[OFR2] hexagonal Ti3GaN2 (P63/mmc), O substituting for N (O_N), 1/16 substitution (remark: doubtful: it includes the strain energy of another functional's geometry): substitution energy = -1.09 eV
[PET-OMat-S (machine-learned potential)] pyrite-type palladium diselenide, Ni substituting for Pd (Ni_Pd), 1/8 substitution: substitution energy = 0.16 eV
[DFT (PBEsol)] monoclinic Zr5C3N2 (C2/m), Nb substituting for Zr (Nb_Zr) (site 3 of 3), 1/15 substitution: substitution energy = 1.10 eV
[hybrid DFT (HSE06)] monoclinic B6P5As (Cm), S substituting for P (S_P) (site 2 of 5), 1/10 substitution (remark: doubtful: it includes the strain energy of another functional's geometry): substitution energy = 2.11 eV
[DFT (r2SCAN)] tetragonal Fe13Co2Ni (P4/mmm), Mn substituting for Co (Mn_Co) (site 1 of 2), 1/4 substitution: substitution energy = 0.83 eV
[DFT (PBEsol)] triclinic Na4CoO4 (P-1), Cl substituting for O (Cl_O) (site 4 of 4), 1/16 substitution (remark: not the ground state): substitution energy = 0.37 eV
[MACE-MPA-0 (machine-learned potential)] monoclinic Ti5Sn2 (C2/m), vanadium substituting for Ti (site 1 of 3), 1/20 substitution: substitution energy = 0.50 eV
[MS-PBEl] tetragonal Mg3TiRh4 (P4/mmm), Pd substituting for Rh (Pd_Rh), 1/16 substitution (remark: doubtful: it includes the strain energy of another functional's geometry): substitution energy = -0.37 eV
[hybrid DFT (HSE06)] orthorhombic Ca2Au4Ga3Sn (C222), Cu substituting for Au (Cu_Au) (site 3 of 3), 1/12 substitution: substitution energy = 0.57 eV
[hybrid DFT (HSE06)] Y2NiGe3 (P6/mmm), Pt substituting for Ni, 1 in 4: substitution energy = -0.87 eV
[r²SCAN+rVV10] 2H-tungsten diselenide (P63/mmc), Hf substituting for W (Hf_W), 1/8 substitution: substitution energy = -1.01 eV
[r²SCAN+rVV10] orthorhombic Nb5Si3 (pentaniobium trisilicide) (Fmmm), Mg substituting for Si (Mg_Si) (9-fold site), 1/12 substitution: substitution energy = 3.42 eV